1. gas-phase dissociative ionization e⁻ + GeCl4(NMe3) → GeCl4⁺ + NMe3 + 2 e⁻: PBE0-D3(BJ)//ωB97X-D3(BJ) (remark: not checked against measurements) thermochemical onset at 0 K 11.38 eV
2. gas-phase ion-pair formation e⁻ + Ru(C2Me2)(CO)4 → Ru(CO)4⁻ + MeC≡CMe⁺ + e⁻, C2Me2: 2-butyne: r²SCAN-D4//ωB97X-D3(BJ) (remark: not checked against measurements) thermochemical onset at 0 K 7.99 eV
3. gas-phase ion-pair formation e⁻ + Si2H5(NiPr2) → SiH3SiH2N(CH(CH3)2)CHCH3⁺ + CH3⁻ + e⁻, parent molecule: (diisopropylamino)disilane: PBE0-D3(BJ)//ωB97X-D3(BJ) (remark: not checked against measurements) thermochemical onset at 0 K 8.47 eV
4. gas-phase dissociative electron attachment e⁻ + GeHMe3 → GeHMe2⁻ + CH3: B2GP-PLYP-D3(BJ)//ωB97X-D3(BJ) (remark: not checked against measurements) thermochemical onset at 0 K 2.16 eV
5. gas-phase FCO⁺ formation via e⁻ + CF3COF → CF3 + FCO⁺ + 2e⁻, parent molecule: trifluoroacetyl fluoride: ωB97M-V//ωB97X-D3(BJ) thermochemical onset at 0 K 13.21 eV
6. the gas-phase dissociative ionization e⁻ + GaMe2(OH2) → GaMe2 + H2O⁺ + 2 e⁻: ωB97M-V//ωB97X-D3(BJ) (remark: not checked against measurements) thermochemical onset at 0 K 12.77 eV
7. gas-phase ion-pair formation e⁻ + IrCp(CO)(py) → IrCp(CO)⁻ + pyridine⁺ + e⁻, py: pyridine: B2GP-PLYP-D3(BJ)//ωB97X-D3(BJ) (remark: not checked against measurements) thermochemical onset at 0 K 9.45 eV
8. gas-phase reaction e + SnBrI2 → SnBrI + I⁺ + 2e: B2GP-PLYP-D3(BJ)//ωB97X-D3(BJ) (remark: not checked against measurements) thermochemical onset at 0 K 11.22 eV
9. Ta(OH)2⁻ formation through loss of neutral OH in DEA to gaseous Ta(OH)3: PBE0-D3(BJ)//ωB97X-D3(BJ) (remark: not checked against measurements) thermochemical onset at 0 K 4.73 eV
10. dissociative electron attachment to gas-phase FeOCl2 yielding FeOCl⁻ + Cl: CCSD(T)//ωB97X-D3(BJ) (remark: not checked against measurements; some of this molecule's thresholds have a large triples correction) thermochemical onset at 0 K -0.13 eV
11. gas-phase ion-pair formation e⁻ + Ru(Me-amd)2 → Ru(Me-amd)⁺ + Me-amd⁻ + e⁻, Me-amd: N,N'-dimethylacetamidinato: PBE0-D3(BJ)//ωB97X-D3(BJ) (remark: not checked against measurements) thermochemical onset at 0 K 8.47 eV
12. gas-phase dissociative electron attachment e⁻ + AlH(NHMe) → AlH + NHMe⁻: ωB97M-V//ωB97X-D3(BJ) (remark: not checked against measurements) thermochemical onset at 0 K 2.20 eV
13. the gas-phase dissociative electron attachment e⁻ + SiFI3 → SiFI2⁻ + I: r²SCAN-D4//ωB97X-D3(BJ) (remark: not checked against measurements) thermochemical onset at 0 K -0.04 eV
14. C(OH)⁺ + OH⁻ channel in the electron-impact ion-pair dissociation of gas-phase C(OH)2: r²SCAN-D4//ωB97X-D3(BJ) (remark: not checked against measurements) thermochemical onset at 0 K 11.15 eV
15. gas-phase ion-pair formation e⁻ + MoMeF5 → MoF5⁻ + CH3⁺ + e⁻: CCSD(T)//ωB97X-D3(BJ) (remark: not checked against measurements; a large triples correction) thermochemical onset at 0 K 7.53 eV
16. gas-phase dissociative electron attachment e⁻ + AlMe(OMe) → AlMe + OCH3⁻: ωB97M-V//ωB97X-D3(BJ) (remark: not checked against measurements) thermochemical onset at 0 K 1.73 eV
17. gas-phase dissociative ionization e⁻ + PdMe → Pd + CH3⁺ + 2 e⁻: CCSD(T)//ωB97X-D3(BJ) (remark: not checked against measurements) thermochemical onset at 0 K 11.71 eV
18. gas-phase dissociative electron attachment e⁻ + TaCl3(OEt) → TaCl2(OEt)⁻ + Cl: r²SCAN-D4//ωB97X-D3(BJ) (remark: not checked against measurements) thermochemical onset at 0 K 3.74 eV
19. gas-phase dissociative electron attachment e⁻ + GaMe(SiMe3) → Ga(SiMe3)⁻ + CH3: ωB97M-V//ωB97X-D3(BJ) (remark: not checked against measurements) thermochemical onset at 0 K 1.34 eV
20. gas-phase dissociative electron attachment e⁻ + MoCp2H → MoCp2 + H⁻: B2GP-PLYP-D3(BJ)//ωB97X-D3(BJ) (remark: not checked against measurements) thermochemical onset at 0 K 2.21 eV
21. the gas-phase dissociative electron attachment e⁻ + Ge(SiCl3)Cl3 → Ge(SiCl3)Cl2 + Cl⁻: r²SCAN-D4//ωB97X-D3(BJ) (remark: not checked against measurements) thermochemical onset at 0 K 0.18 eV
22. gas-phase electron–TiCl2Br collision process yielding the TiClBr⁺ fragment ion, a neutral Cl atom and 2 free electrons: CCSD(T)//ωB97X-D3(BJ) (remark: not checked against measurements) thermochemical onset at 0 K 12.58 eV
23. gas-phase ion-pair formation e⁻ + TiCp(NH2) → TiCp⁺ + NH2⁻ + e⁻: PBE0-D3(BJ)//ωB97X-D3(BJ) (remark: not checked against measurements) thermochemical onset at 0 K 9.10 eV
24. gas-phase electron-impact dissociative ionization e + TiF2(OH) → TiF2⁺ + OH + 2e: r²SCAN-D4//ωB97X-D3(BJ) (remark: not checked against measurements) thermochemical onset at 0 K 13.06 eV